## Pa2CoB10 (protactinium cobalt boride) (space group #55)
r2SCAN meta-GGA results
D_calc: 8.39 g/cm³
formation energy ΔE_cp relative to the most competing phases: -24 meV/atom
E_coh per atom: 6.64 eV atom⁻¹
Fermi-level density of states: 0.43 per eV per atom

## Mg4RhAu6Ga6 (space group Im-3m)
DFT (PBEsol) results
D_calc: 10.41 g/cm³
formation energy ΔE_cp relative to the most competing phases: 25 meV/atom
Fermi-level density of states: 0.19 per eV per atom

## Ti2V2C3 (titanium vanadium carbide) (space group #65)
r2SCAN meta-GGA results
D_calc: 5.18 g/cm³
formation energy ΔE_cp relative to the most competing phases: 30 meV/atom
E_coh per atom: 6.71 eV atom⁻¹
Fermi-level density of states: 0.37 per eV per atom

## BaS8 (barium sulfide) (space group #5)
r2SCAN meta-GGA results
D_calc: 2.24 g/cm³
E_coh per atom: 3.33 eV atom⁻¹

## Na4Li3Mo3O12Cl (space group P-43n)
r2SCAN meta-GGA results
D_calc: 2.58 g/cm³
formation energy ΔE_cp relative to the most competing phases: 28 meV/atom
E_coh per atom: 4.90 eV atom⁻¹

## Ti3MoC4 (titanium molybdenum carbide) (space group #65)
r2SCAN meta-GGA results
D_calc: 5.90 g/cm³
formation energy ΔE_cp relative to the most competing phases: 48 meV/atom
E_coh per atom: 7.04 eV atom⁻¹
Fermi-level density of states: 0.36 per eV per atom

## Sr3PbO4 (strontium lead oxide) (space group #217)
r2SCAN meta-GGA results
D_calc: 6.34 g/cm³
formation energy ΔE_cp relative to the most competing phases: 14 meV/atom
E_coh per atom: 4.96 eV atom⁻¹

## Si3B3O9N (space group P-6c2)
r2SCAN meta-GGA results
D_calc: 2.54 g/cm³
formation energy ΔE_cp relative to the most competing phases: 88 meV/atom
E_coh per atom: 6.51 eV atom⁻¹

## ZnHf2Zr3Ta2O16 (space group #1)
r2SCAN meta-GGA results
D_calc: 8.38 g/cm³
formation energy ΔE_cp relative to the most competing phases: 44 meV/atom
E_coh per atom: 7.22 eV atom⁻¹

## Ti2MoB (titanium molybdenum boride) (space group #63)
r2SCAN meta-GGA results
D_calc: 6.30 g/cm³
formation energy ΔE_cp relative to the most competing phases: 74 meV/atom
E_coh per atom: 5.73 eV atom⁻¹
Fermi-level density of states: 0.83 per eV per atom

## intermetallic Fe4Ni5Zn (space group #83)
r2SCAN meta-GGA results
D_calc: 8.58 g/cm³
formation energy ΔE_cp relative to the most competing phases: 33 meV/atom
E_coh per atom: 4.43 eV atom⁻¹
Fermi-level density of states: 0.50 per eV per atom

## Ca4DyO5 (calcium dysprosium oxide) (space group #87)
r2SCAN meta-GGA results
D_calc: 4.89 g/cm³
Fermi-level density of states: 0.181 per eV per atom

## TlTaW2Se6 (thallium tantalum tungsten selenide) (space group #189)
r2SCAN+rVV10 results
D_calc: 8.25 g/cm³
formation energy ΔE_cp relative to the most competing phases: 5 meV/atom
E_coh per atom: 5.05 eV atom⁻¹

## CuAl2-type CrSb2, no spin
r2SCAN meta-GGA results
D_calc: 8.54 g/cm³
E_coh per atom: 2.48 eV atom⁻¹
Fermi-level density of states: 1.007 per eV per atom
experimental value: CrSb2 (loellingite, Pnnm): density = 7.24 g/cm³

## K4Tl8La4SeS11 (space group #6)
r2SCAN+rVV10 results
D_calc: 5.32 g/cm³
formation energy ΔE_cp relative to the most competing phases: 28 meV/atom
E_coh per atom: 4.11 eV atom⁻¹

## GaSb (gallium antimonide) (space group #57)
r2SCAN+rVV10 results
D_calc: 6.32 g/cm³
formation energy ΔE_cp relative to the most competing phases: 220 meV/atom
E_coh per atom: 2.90 eV atom⁻¹
Fermi-level density of states: 0.17 per eV per atom
experimental value: GaSb (ZnS type, F-43m): cohesive energy = 134 kcal/mol (atomization enthalpy at 298 K, thermochemical cycle); GaSb (cubic, F-43m): density = 5.613 g/cm³ (298 K)

## Li2VO2 (lithium vanadium oxide) (space group #164)
r2SCAN+U results
D_calc: 3.68 g/cm³
formation energy ΔE_cp relative to the most competing phases: 67 meV/atom

## Rb2NaIn3Te6 (rubidium sodium indium telluride) (space group #69)
r2SCAN+rVV10 results
D_calc: 5.27 g/cm³
formation energy ΔE_cp relative to the most competing phases: 5 meV/atom
E_coh per atom: 2.98 eV atom⁻¹

## BaTa8O12 (space group R-3)
r2SCAN meta-GGA results
D_calc: 11.16 g/cm³
formation energy ΔE_cp relative to the most competing phases: 146 meV/atom
E_coh per atom: 7.29 eV atom⁻¹
Fermi-level density of states: 0.32 per eV per atom

## NiBeP (nickel beryllium phosphide) (space group #62)
r2SCAN meta-GGA results
D_calc: 4.72 g/cm³
formation energy ΔE_cp relative to the most competing phases: 286 meV/atom
E_coh per atom: 4.11 eV atom⁻¹
Fermi-level density of states: 0.59 per eV per atom

## MnTi2O5 (manganese titanium oxide) (space group #15)
r2SCAN meta-GGA results
D_calc: 4.40 g/cm³
formation energy ΔE_cp relative to the most competing phases: 33 meV/atom
E_coh per atom: 6.32 eV atom⁻¹

## GdBiFe2O6 (gadolinium bismuth iron oxide) (space group #31)
r2SCAN meta-GGA results
D_calc: 8.13 g/cm³
E_coh per atom: 5.37 eV atom⁻¹

## Li2CuVSe2S2 (space group #31)
r2SCAN meta-GGA results
D_calc: 3.47 g/cm³
formation energy ΔE_cp relative to the most competing phases: 87 meV/atom
E_coh per atom: 3.78 eV atom⁻¹

## intermetallic TiTa3 (space group #12)
r2SCAN meta-GGA results
D_calc: 13.74 g/cm³
formation energy ΔE_cp relative to the most competing phases: 36 meV/atom
E_coh per atom: 7.11 eV atom⁻¹
Fermi-level density of states: 1.18 per eV per atom